At the r²SCAN level, Cu1 S3 Ta1 [Pnma] shows a net spin moment of 0.00 μ_B/atom. At the vdW-DF3-opt2 level, PdW18S35 [P3m1] shows a net spin moment of 0.00 μ_B/atom. At the r²SCAN level, Al1 As24 Co7 K1 [R3] (remark: the magnetic order is undecided) shows a net spin moment of 0.03 μ_B/atom. According to r2SCAN+U, Cu31 Dy1 O48 [R3] (remark: 4f moments left out) has a net spin moment of 0.03 μ_B/atom. At the r²SCAN level, Mo3 O36 Sc17 Tc1 [P1] (remark: the magnetic order is undecided) shows a net spin moment of 0.00 μ_B/atom. According to r²SCAN, FeV3N4 [P63/mmc] (remark: the magnetic order is undecided) has a net spin moment of 0.33 μ_B/atom. According to r²SCAN, Re1 Si4 W7 [C2] has a net spin moment of 0.00 μ_B/atom. According to r²SCAN, Be1 O9 Si4 [P4<sub>2</sub>] has a net spin moment of 0.00 μ_B/atom. According to r²SCAN, Nb2 Ru2 Ti3 [R-3m] has a net spin moment of 0.00 μ_B/atom. At the r2SCAN+U+rVV10 level, Cu(NO3)2 [Pmn21] shows a net spin moment of 0.00 μ_B/atom. According to r²SCAN, Ga2 Nb1 Rh3 [P4/mmm] has a net spin moment of 0.00 μ_B/atom. According to r²SCAN, Cr2GeO6 [Cmmm] (remark: the magnetic order is undecided) has a net spin moment of 0.44 μ_B/atom. According to r2SCAN-L, Al1 Ga1 Ge1 Ru2 [Cmcm] has a net spin moment of 0.00 μ_B/atom. According to r²SCAN, Hf3 Mg1 Na1 Zr1 [P-3m1] has a net spin moment of 0.00 μ_B/atom. According to r²SCAN, Cu1 Hf3 In1 Pd2 Sn2 [P3m1] has a net spin moment of 0.00 μ_B/atom. At the r2SCAN+rVV10 level, Ba1 In2 Te2 [Pmm2] shows a net spin moment of 0.00 μ_B/atom. According to HSE06, ordered BeSe<sub>0.5</sub>S<sub>0.5</sub> [Pna2<sub>1</sub>] has a net spin moment of 0.00 μ_B/atom. At the r²SCAN level, Ga1 O6 Pr2 Sc1 [P2<sub>1</sub>/c] (remark: 4f moments left out) shows a net spin moment of 0.00 μ_B/atom. At the r2SCANh level, Mg11 S8 Se4 Tl1 [P1] shows a net spin moment of 0.00 μ_B/atom. At the r2SCAN+rVV10 level, F7 Ga1 Pb1 [P2<sub>1</sub>/c] shows a net spin moment of 0.00 μ_B/atom. At the r²SCAN level, Ni16 Si7 Tm6 [Fm-3m] (remark: 4f moments left out) shows a net spin moment of 0.00 μ_B/atom. At the r²SCAN level, Ba21 F48 Tl2 [Cmmm] shows a net spin moment of 0.00 μ_B/atom. At the r²SCAN level, Ho2 O7 Pb2 [Fd-3m] (remark: 4f moments left out) shows a net spin moment of 0.00 μ_B/atom. At the r2SCAN+rVV10 level, As4 Th3 [R-3m] shows a net spin moment of 0.00 μ_B/atom. At the r2SCAN+rVV10 level, Mg2ZnO3 [P21/m] shows a net spin moment of 0.00 μ_B/atom. According to r²SCAN, ThOs2B2 [Fddd] has a net spin moment of 0.00 μ_B/atom. At the r²SCAN level, LuZrN2 [Pmma] shows a net spin moment of 0.00 μ_B/atom. At the r²SCAN level, SnVO4 [C2/c] shows a net spin moment of 0.00 μ_B/atom. According to r2SCAN+rVV10, Ba4 In1 N2 [C2/m] has a net spin moment of 0.00 μ_B/atom. According to r²SCAN, Ru2RhGe3 [P212121] has a net spin moment of 0.17 μ_B/atom. At the r²SCAN level, TiVGe [I4/mmm] shows a net spin moment of 0.00 μ_B/atom. According to r2SCAN+rVV10, Si1 Te4 Ti1 [Cmc2<sub>1</sub>] has a net spin moment of 0.00 μ_B/atom.